Relaxed structures from a DFT study of these cases:
- an O vacancy with added F near the interface of amorphous HfO2 on amorphous Al2O3
- an O vacancy near the interface of amorphous HfO2 on amorphous Al2O3

They can include metastable forms and reference structures, such as a clean host or a free molecule. Learned potentials proposed many of the starting structures, and made any amorphous part.

A periodic cell (Al52FHf40O157, net moment 1 μB), relaxed in r2SCAN:
250
Lattice="11 0 0 0 11 0 0 0 23.3476" pbc="T T T"
Al 3.325 7.175 0.027
O 0.768 4.528 0.145
Hf 0.059 6.567 0.253
Hf 1.212 9.522 0.338
Hf 4.71 2.3 0.443
O 2.434 0.184 0.523
O 9.683 3.086 0.504
O 3.772 5.466 0.535
O 7.123 7.271 0.624
Hf 8.182 1.848 0.811
Hf 4.53 10.004 0.987
Hf 8.071 8.957 1.105
O 1.751 7.626 1.178
O 10.047 8.229 1.156
O 4.437 7.835 1.34
O 8.607 10.987 1.47
O 7.489 4.984 1.589
O 1.006 1.949 1.677
O 6.32 9.837 1.833
Hf 5.377 5.829 1.855
O 4.41 1.148 2.006
O 5.074 3.761 1.96
O 10.2 5.644 2.012
Hf 0.083 3.777 2.144
O 0.865 9.898 2.335
O 7.055 1.76 2.601
O 3.421 9.933 2.648
Hf 2.351 0.729 2.761
O 1.656 4.417 3.042
Hf 2.911 7.988 3.081
Hf 10.673 8.368 3.143
O 8.456 9.05 3.185
Hf 8.448 5.267 3.334
O 3.921 6.271 3.331
Hf 7.396 10.907 3.402
O 9.552 3.471 3.509
O 6.616 6.471 3.495
Hf 5.305 2.624 3.657
O 1.181 7.207 3.715
O 3.505 1.81 4.146
O 9.431 6.964 4.169
O 7.1 3.965 4.341
O 8.996 0.587 4.471
O 1.276 0.856 4.455
O 4.519 4.208 4.62
Hf 2.62 5.129 4.611
Hf 7.494 7.931 4.76
O 6.391 9.751 4.774
O 3.236 8.536 4.96
O 10.78 9.173 4.968
O 6.487 1.536 5.127
Hf 8.42 2.527 5.059
Hf 10.774 0.108 5.491
O 1.914 3.486 5.566
Hf 5.722 5.545 5.632
O 7.752 6.039 5.749
O 5.776 7.574 5.868
O 1.314 6.01 6.036
Hf 4.663 9.257 6.038
O 4.216 0.244 6.084
Hf 2.655 1.612 6.114
O 10.023 5.01 6.05
Hf 10.544 7.149 6.052
O 10.294 2.09 6.201
O 8.639 8.558 6.252
O 3.806 5.886 6.43
O 1.436 0.012 6.837
O 8.066 3.134 6.932
O 4.372 2.789 7.007
Hf 0.599 4.094 6.983
Hf 5.704 1.216 7.155
O 0.947 8.207 7.281
O 9.913 10.594 7.397
O 7.725 0.742 7.513
O 6.254 4.97 7.502
Hf 8.416 5.106 7.478
Hf 2.543 6.928 7.637
Hf 7.925 9.71 7.67
O 1.608 2.428 7.824
O 5.859 10.098 7.755
O 9.751 6.801 7.852
O 3.71 8.661 7.863
Hf 9.391 1.759 8.086
Hf 0.627 9.916 8.344
O 10.053 3.784 8.41
O 1.503 5.304 8.382
O 3.81 0.785 8.644
Hf 4.901 3.985 8.638
O 5.993 2.285 8.954
O 4.13 5.878 9.288
O 0.015 0.839 9.359
Hf 4.23 9.979 9.363
O 8.327 5.429 9.521
O 8.568 9.556 9.536
Hf 2.164 1.667 9.606
O 3.169 3.506 9.68
Hf 9.336 7.37 9.792
O 2.108 10.327 9.751
O 0.005 8.65 9.902
O 8.851 2.149 9.998
O 2.236 7.274 9.951
F 5.865 8.378 9.966
Hf 2.139 5.191 10.259
O 0.758 3.758 10.542
Hf 9.547 4.071 10.5
O 5.819 10.848 10.475
O 5.598 3.944 10.796
Hf 5.606 1.851 10.905
Hf 4.437 7.069 10.88
O 10.448 6.031 10.977
O 3.709 1.477 11.231
O 3.696 8.93 11.162
Hf 7.358 9.728 11.154
Hf 10.185 0.861 11.27
Hf 1.495 8.89 11.32
O 8.3 7.882 11.461
O 1.26 1.448 11.595
O 8.218 0.366 11.843
O 8.218 4.425 12.047
O 3.207 5.928 12.01
O 6.096 6.498 11.998
O 10.138 2.7 12.122
Al 6.489 4.745 12.051
O 10.945 10.113 12.094
Al 0.84 3.18 12.229
Al 2.728 1.217 12.72
O 6.446 2.099 12.733
Al 10.713 6.275 12.721
O 1.104 7.44 12.796
Al 7.447 7.336 12.96
O 6.849 9.119 13.03
O 0.626 4.786 13.084
O 2.116 10.453 13.188
O 2.234 2.926 13.342
Al 8.118 1.381 13.387
O 9.041 6.352 13.538
Al 2.712 6.615 13.627
O 4.229 0.654 13.654
O 9.806 0.736 13.72
O 6.559 4.611 13.85
Al 0.321 10.673 13.863
Al 8.35 4.564 13.965
O 3.527 8.201 13.973
Al 5.601 1.556 14.219
O 8.632 2.84 14.332
Al 3.556 10.023 14.254
O 4.345 5.875 14.483
O 7.006 0.499 14.565
Al 1.52 4.096 14.669
O 6.73 7.298 14.734
Al 6.823 9.733 14.696
O 0.875 1.208 14.87
Al 10.23 2.124 14.929
Al 4.879 7.54 15.012
Al 5.369 4.628 15.131
O 1.925 5.849 15.071
O 10.823 9.636 15.209
O 10.842 3.815 15.347
O 5.159 9.503 15.292
O 5.206 2.824 15.398
O 8.22 9.178 15.625
O 8.414 5.216 15.786
O 3.045 10.798 15.775
Al 8.2 7.295 15.874
Al 2.191 1.347 16.036
O 2.404 3.204 15.98
O 9.977 7.079 16.197
O 9.667 1.218 16.342
Al 9.326 10.418 16.35
Al 10.245 5.189 16.429
Al 0.052 8.453 16.502
O 4.298 7.36 16.681
Al 2.27 6.265 16.811
O 5.848 4.905 16.878
Al 4.337 10.305 16.993
Al 5.504 2.409 17.162
O 1.623 7.929 17.151
O 5.285 0.737 17.297
Al 7.635 4.669 17.326
O 7.247 2.856 17.363
O 0.721 5.514 17.356
O 7.36 7.177 17.479
Al 8.517 1.662 17.567
O 10.345 9.694 17.634
O 8.012 10.985 17.601
O 2.485 1.557 17.744
Al 2.536 3.396 17.776
Al 5.615 7.632 17.807
O 9.579 4.381 17.925
O 3.194 5.183 17.892
O 5.534 9.351 18.022
O 2.964 10.078 18.204
O 4.41 3.175 18.416
Al 4.905 4.992 18.454
Al 2.12 8.665 18.687
Al 6.883 10.256 18.7
O 1.168 3.553 18.947
Al 0.158 5.061 19.033
O 9.141 2.059 19.137
O 7.619 5.138 19.067
O 5.323 6.597 19.174
Al 10.696 10.383 19.236
Al 2.693 0.517 19.251
Al 8.018 6.983 19.264
O 9.741 6.88 19.499
O 7.669 8.872 19.507
O 0.862 0.64 19.553
Al 8.82 3.849 19.583
O 0.683 8.995 19.677
O 3.068 7.933 19.947
O 1.128 6.264 19.967
O 6.712 0.445 20.085
Al 1.004 2.314 20.197
O 2.758 2.005 20.285
O 5.362 4.451 20.271
Al 3.985 3.224 20.392
O 9.456 10.788 20.397
Al 8.274 1.291 20.535
O 10.268 4.244 20.542
Al 0.011 7.564 20.461
O 3.791 10.661 20.541
Al 2.701 6.326 20.786
O 7.843 3.055 20.86
Al 5.736 6.107 20.984
O 7.28 6.993 20.998
O 2.993 4.549 21.125
Al 3.994 8.904 21.144
Al 7.266 8.73 21.219
Al 5.297 0.324 21.258
O 5.079 2.257 21.421
O 5.68 9.391 21.532
Al 6.394 3.507 21.649
O 4.339 6.984 21.72
O 0.493 2.432 21.908
Al 9.55 10.639 22.147
O 0.075 8.103 22.17
O 8.483 1.025 22.311
Al 10.387 3.889 22.351
O 6.404 5.117 22.413
O 1.956 6.371 22.434
O 8.396 9.321 22.449
O 9.454 5.558 22.722
O 3.139 8.982 22.785
Al 2.522 4.584 22.904
O 0.091 10.971 22.885
O 5.194 0.405 23.039
O 2.844 2.82 23.232
Al 1.365 1.573 23.282
O 6.636 2.743 23.302
Al 7.788 5.747 23.334

A periodic cell (Al52FHf40O157, charge +1), relaxed in HSE06:
250
Lattice="11 0 0 0 11 0 0 0 23.3476" pbc="T T T"
Al 3.312 7.169 0.014
O 0.758 4.523 0.149
Hf 0.048 6.559 0.236
Hf 1.195 9.513 0.339
Hf 4.697 2.294 0.429
O 2.412 0.181 0.531
O 9.677 3.074 0.508
O 3.761 5.462 0.528
O 7.133 7.269 0.601
Hf 8.173 1.84 0.795
Hf 4.522 9.995 0.966
Hf 8.073 8.944 1.078
O 1.743 7.618 1.162
O 10.058 8.231 1.152
O 4.421 7.828 1.33
O 8.59 10.984 1.479
O 7.462 4.989 1.572
O 0.999 1.948 1.683
O 6.32 9.825 1.801
Hf 5.348 5.818 1.851
O 4.4 1.153 2.002
O 5.059 3.756 1.955
O 10.181 5.643 2.009
Hf 0.078 3.778 2.143
O 0.875 9.867 2.35
O 7.065 1.761 2.621
O 3.426 9.934 2.631
Hf 2.352 0.725 2.75
O 1.633 4.414 3.064
Hf 2.892 7.997 3.053
Hf 10.66 8.347 3.146
O 8.447 9.028 3.165
Hf 8.433 5.265 3.298
O 3.897 6.278 3.319
Hf 7.401 10.889 3.355
O 9.542 3.489 3.523
O 6.604 6.459 3.499
Hf 5.29 2.635 3.654
O 1.176 7.2 3.706
O 3.488 1.82 4.143
O 9.414 6.958 4.19
O 7.097 3.975 4.337
O 8.966 0.57 4.49
O 1.267 0.853 4.454
O 4.514 4.229 4.616
Hf 2.61 5.157 4.603
Hf 7.466 7.924 4.735
O 6.372 9.754 4.737
O 3.233 8.543 4.936
Hf 8.393 2.52 5.042
O 10.762 9.157 4.984
O 6.452 1.579 5.16
Hf 10.767 0.106 5.483
O 1.907 3.516 5.581
Hf 5.718 5.548 5.65
O 7.736 6.057 5.786
O 5.762 7.584 5.869
Hf 4.652 9.278 5.998
O 4.18 0.263 6.102
Hf 2.621 1.627 6.089
O 10.048 5.09 6.142
O 1.32 6.05 6.051
Hf 10.519 7.183 6.085
O 10.287 2.083 6.189
O 8.577 8.606 6.231
O 3.805 5.887 6.449
O 1.406 0.021 6.839
O 8.106 3.171 6.915
O 4.352 2.814 7.024
Hf 0.627 4.128 7.008
Hf 5.663 1.251 7.152
O 0.916 8.205 7.327
O 9.895 10.624 7.428
O 7.728 0.815 7.502
O 6.26 4.99 7.539
Hf 8.418 5.111 7.49
Hf 2.549 6.944 7.637
Hf 7.918 9.833 7.581
O 5.867 10.117 7.714
O 1.595 2.434 7.833
O 3.704 8.681 7.839
O 9.591 6.929 7.868
Hf 9.42 1.804 8.076
O 10.06 3.805 8.427
O 1.486 5.347 8.408
Hf 0.636 9.937 8.363
O 3.83 0.798 8.673
Hf 4.89 4.003 8.656
O 5.994 2.304 8.948
O 4.108 5.889 9.312
O 0.017 0.824 9.378
O 8.346 9.215 9.379
Hf 4.231 9.976 9.351
O 8.377 5.485 9.546
Hf 2.182 1.688 9.619
O 3.163 3.525 9.695
O 2.122 10.325 9.75
Hf 9.436 7.322 9.865
F 5.845 8.327 9.909
O 10.994 8.685 9.938
O 8.89 2.159 10.01
O 2.24 7.302 9.989
Hf 2.132 5.217 10.286
Hf 9.573 4.049 10.524
O 5.842 10.826 10.454
O 0.774 3.751 10.552
O 5.606 3.933 10.801
Hf 5.608 1.837 10.887
Hf 4.434 7.075 10.906
O 10.543 6.03 11.002
Hf 7.353 9.673 11.14
O 3.719 1.479 11.239
O 3.727 8.947 11.164
Hf 10.23 0.879 11.305
Hf 1.531 8.909 11.361
O 8.371 7.874 11.498
O 1.287 1.454 11.601
O 8.268 0.291 11.781
O 8.231 4.419 12.034
Al 6.505 4.742 12.041
O 3.213 5.924 12.022
O 6.128 6.496 11.975
O 10.171 2.723 12.135
O 10.982 10.123 12.106
Al 0.876 3.183 12.245
Al 2.75 1.212 12.735
O 6.476 2.048 12.703
Al 10.755 6.267 12.766
O 1.123 7.447 12.821
Al 7.476 7.306 12.968
O 6.84 9.088 12.998
O 0.678 4.786 13.092
O 2.138 10.444 13.189
Al 8.125 1.345 13.361
O 2.248 2.906 13.364
O 9.072 6.313 13.537
Al 2.732 6.6 13.65
O 4.247 0.644 13.654
O 9.828 0.742 13.674
O 6.572 4.608 13.831
Al 0.338 10.668 13.879
Al 8.36 4.543 13.965
O 3.542 8.191 13.965
Al 5.626 1.535 14.212
O 8.627 2.814 14.305
Al 3.577 10.013 14.26
O 7.025 0.459 14.528
O 4.364 5.874 14.476
Al 1.528 4.079 14.688
O 6.753 7.3 14.723
Al 6.829 9.695 14.676
O 0.868 1.193 14.88
Al 10.224 2.115 14.917
Al 4.889 7.536 15.016
Al 5.385 4.622 15.119
O 1.942 5.831 15.084
O 10.816 9.628 15.206
O 10.832 3.809 15.329
O 5.167 9.491 15.274
O 5.226 2.821 15.367
O 8.223 9.164 15.618
O 8.411 5.202 15.784
O 3.048 10.788 15.771
Al 8.202 7.288 15.888
Al 2.19 1.332 16.042
O 2.4 3.184 15.991
O 9.976 7.069 16.192
O 9.636 1.202 16.314
Al 10.232 5.175 16.43
Al 9.316 10.405 16.352
Al 0.047 8.446 16.501
O 4.324 7.357 16.678
Al 2.245 6.245 16.824
O 5.845 4.883 16.87
Al 4.336 10.311 16.996
Al 5.499 2.42 17.141
O 1.616 7.915 17.151
O 5.278 0.748 17.25
Al 7.631 4.655 17.326
O 7.243 2.847 17.351
O 0.703 5.496 17.357
O 7.359 7.163 17.481
Al 8.502 1.649 17.557
O 10.349 9.693 17.627
O 8.011 10.969 17.603
O 2.474 1.542 17.747
Al 2.534 3.38 17.785
Al 5.622 7.636 17.812
O 9.568 4.367 17.921
O 3.183 5.176 17.891
O 5.537 9.358 18.015
O 2.962 10.07 18.202
O 4.401 3.171 18.402
Al 4.896 4.989 18.442
Al 2.114 8.658 18.683
Al 6.892 10.239 18.707
O 1.162 3.544 18.948
Al 0.146 5.047 19.037
O 9.123 2.047 19.125
O 7.612 5.121 19.065
O 5.32 6.59 19.168
Al 10.695 10.378 19.23
Al 2.684 0.508 19.251
Al 8.011 6.959 19.269
O 9.734 6.857 19.503
O 7.658 8.848 19.508
O 0.858 0.632 19.562
Al 8.813 3.832 19.577
O 0.672 8.984 19.666
O 3.055 7.927 19.947
O 1.121 6.253 19.962
O 6.705 0.428 20.084
Al 1.004 2.308 20.199
O 2.757 2 20.277
O 5.351 4.444 20.257
Al 3.978 3.223 20.385
Al 0.006 7.552 20.45
O 9.448 10.782 20.382
Al 8.264 1.28 20.525
O 10.26 4.22 20.54
O 3.784 10.651 20.536
Al 2.692 6.319 20.781
O 7.835 3.039 20.855
Al 5.721 6.096 20.973
O 7.268 6.979 21
O 2.989 4.544 21.123
Al 3.982 8.898 21.139
Al 5.286 0.313 21.248
Al 7.25 8.716 21.215
O 5.069 2.255 21.418
O 5.667 9.382 21.534
Al 6.387 3.497 21.635
O 4.325 6.978 21.712
O 0.491 2.425 21.912
Al 9.545 10.632 22.126
O 0.063 8.084 22.16
O 8.481 1.015 22.303
Al 10.378 3.876 22.349
O 6.39 5.103 22.399
O 1.943 6.359 22.428
O 8.389 9.318 22.433
O 9.445 5.539 22.721
O 3.126 8.98 22.782
Al 2.512 4.58 22.895
O 0.073 10.954 22.887
O 5.17 0.403 23.028
O 2.833 2.819 23.233
Al 1.357 1.578 23.288
O 6.625 2.732 23.296
Al 7.773 5.74 23.311

A periodic cell (Al52FHf40O157, net moment 1 μB), relaxed in HSE06:
250
Lattice="11 0 0 0 11 0 0 0 23.3476" pbc="T T T"
Al 3.313 7.171 0.014
O 0.76 4.526 0.146
Hf 0.043 6.56 0.245
Hf 1.193 9.518 0.334
Hf 4.697 2.295 0.435
O 2.41 0.184 0.519
O 9.678 3.071 0.502
O 3.761 5.461 0.519
O 7.131 7.272 0.602
Hf 8.167 1.844 0.801
Hf 4.514 10.002 0.973
Hf 8.061 8.952 1.087
O 1.739 7.621 1.154
O 10.036 8.218 1.152
O 4.418 7.827 1.331
O 8.587 10.986 1.474
O 7.458 4.976 1.566
O 1.004 1.95 1.68
O 6.309 9.83 1.812
Hf 5.338 5.814 1.861
O 4.39 1.138 1.994
O 5.05 3.752 1.963
O 10.173 5.625 1.998
Hf 0.076 3.774 2.147
O 0.847 9.874 2.332
O 7.037 1.75 2.594
O 3.398 9.927 2.622
Hf 2.349 0.73 2.755
O 1.623 4.418 3.072
Hf 2.873 7.984 3.051
Hf 10.635 8.37 3.148
O 8.432 9.03 3.168
Hf 8.423 5.243 3.299
O 3.874 6.261 3.306
Hf 7.386 10.896 3.382
O 9.539 3.464 3.509
O 6.601 6.447 3.484
Hf 5.298 2.632 3.666
O 1.143 7.213 3.694
O 3.484 1.834 4.133
O 9.394 6.939 4.17
O 7.101 3.949 4.332
O 8.976 0.564 4.478
O 1.271 0.839 4.457
O 4.522 4.227 4.635
Hf 2.613 5.135 4.624
Hf 7.449 7.898 4.728
O 6.382 9.735 4.755
O 3.215 8.535 4.919
O 10.746 9.159 4.981
O 6.468 1.536 5.123
Hf 8.402 2.506 5.06
Hf 10.772 0.101 5.497
O 1.907 3.495 5.582
Hf 5.696 5.531 5.715
O 7.713 6.031 5.799
O 5.751 7.571 5.866
O 4.187 0.251 6.048
O 1.297 6.026 6.046
Hf 4.626 9.262 6.006
Hf 2.635 1.614 6.11
O 10.027 5.026 6.095
Hf 10.503 7.145 6.059
O 10.276 2.059 6.206
O 8.592 8.547 6.214
O 3.779 5.912 6.439
O 1.399 0.009 6.843
O 8.075 3.138 6.923
O 4.372 2.792 7.044
Hf 0.611 4.097 7.012
Hf 5.656 1.211 7.167
O 0.887 8.196 7.313
O 9.878 10.582 7.43
O 7.715 0.779 7.482
Hf 8.417 5.068 7.492
Hf 7.896 9.782 7.538
O 6.241 4.96 7.58
Hf 2.506 6.944 7.646
O 5.845 10.09 7.678
O 1.618 2.421 7.825
O 9.637 6.835 7.842
O 3.657 8.685 7.815
Hf 9.4 1.751 8.109
O 10.059 3.775 8.417
O 1.491 5.313 8.402
Hf 0.616 9.926 8.374
O 3.817 0.729 8.606
Hf 4.912 3.94 8.745
O 5.987 2.216 8.985
O 8.211 8.952 9.248
O 0.028 0.846 9.359
O 4.107 5.819 9.359
Hf 4.252 9.929 9.361
O 8.374 5.453 9.542
Hf 2.203 1.64 9.602
O 3.156 3.481 9.729
F 5.681 8.225 9.711
Hf 9.428 7.272 9.831
O 2.115 10.3 9.758
O 10.978 8.673 9.933
O 8.823 2.191 9.986
O 2.236 7.287 9.952
Hf 2.138 5.199 10.287
O 5.941 10.731 10.403
O 0.761 3.752 10.548
Hf 9.58 4.022 10.534
O 5.668 3.87 10.806
Hf 5.763 1.731 10.947
Hf 4.458 7.06 10.908
O 10.551 6.011 10.997
Hf 7.595 9.76 11.088
O 3.829 1.388 11.202
O 3.712 8.922 11.182
Hf 10.137 0.801 11.285
Hf 1.519 8.9 11.352
O 8.437 7.881 11.488
O 1.32 1.432 11.559
O 8.094 0.542 11.877
O 3.205 5.918 12.028
O 6.154 6.495 11.967
O 10.159 2.684 12.11
O 8.249 4.427 12.062
Al 6.516 4.716 12.069
O 10.955 10.109 12.135
Al 0.867 3.135 12.217
Al 2.785 1.203 12.677
O 6.407 2.196 12.82
Al 10.761 6.252 12.752
O 1.128 7.435 12.815
Al 7.502 7.36 12.941
O 6.987 9.158 12.98
O 0.661 4.752 13.089
O 2.135 10.452 13.183
O 2.256 2.889 13.335
Al 8.096 1.437 13.438
O 9.092 6.336 13.549
Al 2.738 6.613 13.645
O 4.242 0.655 13.665
O 9.794 0.744 13.72
O 6.59 4.663 13.869
Al 0.328 10.695 13.88
Al 8.375 4.595 13.978
O 3.54 8.206 13.974
Al 5.586 1.571 14.262
Al 3.574 10.026 14.253
O 8.654 2.875 14.353
O 4.37 5.899 14.485
O 7 0.521 14.591
Al 1.529 4.078 14.66
O 6.764 7.344 14.707
Al 6.858 9.741 14.652
O 0.867 1.211 14.884
Al 10.236 2.134 14.934
Al 4.904 7.568 15.008
Al 5.391 4.652 15.137
O 1.942 5.834 15.072
O 5.186 9.514 15.25
O 10.829 9.655 15.22
O 5.202 2.858 15.417
O 10.851 3.825 15.354
O 8.228 9.199 15.635
O 8.422 5.238 15.803
O 3.056 10.797 15.773
Al 8.21 7.323 15.881
Al 2.199 1.347 16.029
O 2.405 3.196 15.977
O 9.983 7.095 16.2
O 9.657 1.232 16.342
Al 10.24 5.196 16.433
Al 9.33 10.435 16.353
Al 0.053 8.469 16.504
O 4.337 7.389 16.673
Al 2.242 6.257 16.808
O 5.856 4.922 16.886
Al 4.346 10.319 16.99
O 1.623 7.93 17.148
Al 5.504 2.433 17.167
O 5.277 0.762 17.277
Al 7.638 4.688 17.336
O 7.245 2.874 17.374
O 0.707 5.519 17.362
O 7.371 7.185 17.483
Al 8.511 1.676 17.568
O 10.352 9.711 17.635
O 8.02 10.999 17.615
O 2.478 1.557 17.738
Al 2.534 3.395 17.77
Al 5.633 7.651 17.807
O 9.578 4.388 17.933
O 3.188 5.192 17.873
O 5.547 9.373 18.012
O 2.97 10.081 18.2
O 4.398 3.191 18.41
Al 4.894 5.012 18.442
Al 2.12 8.67 18.681
Al 6.896 10.261 18.703
O 1.17 3.557 18.944
Al 0.153 5.058 19.036
O 9.134 2.068 19.138
O 7.623 5.147 19.076
Al 2.689 0.521 19.242
O 5.321 6.609 19.166
Al 10.698 10.391 19.236
Al 8.019 6.984 19.271
O 9.738 6.883 19.513
O 7.663 8.872 19.508
O 0.863 0.645 19.556
Al 8.818 3.853 19.585
O 0.681 8.999 19.67
O 3.058 7.938 19.947
O 1.125 6.266 19.962
O 6.707 0.444 20.086
Al 1.009 2.32 20.195
O 2.76 2.009 20.272
O 5.352 4.46 20.255
Al 3.98 3.234 20.378
O 9.453 10.797 20.39
Al 8.268 1.296 20.529
O 10.27 4.234 20.544
Al 0.015 7.567 20.457
O 3.783 10.662 20.534
Al 2.696 6.329 20.782
O 7.837 3.056 20.857
Al 5.728 6.109 20.971
O 7.268 7 20.996
O 2.988 4.552 21.117
Al 3.983 8.908 21.139
Al 5.286 0.325 21.248
Al 7.252 8.734 21.214
O 5.07 2.266 21.412
O 5.667 9.394 21.526
Al 6.386 3.507 21.638
O 4.327 6.984 21.71
O 0.495 2.43 21.907
Al 9.539 10.644 22.135
O 0.069 8.095 22.167
O 8.473 1.026 22.304
Al 10.381 3.88 22.352
O 6.398 5.115 22.392
O 1.944 6.364 22.425
O 8.385 9.329 22.437
O 9.443 5.543 22.719
O 3.13 8.983 22.78
Al 2.511 4.583 22.89
O 0.071 10.963 22.886
O 5.17 0.407 23.026
O 2.835 2.822 23.228
Al 1.357 1.579 23.285
O 6.62 2.739 23.294
Al 7.773 5.743 23.319
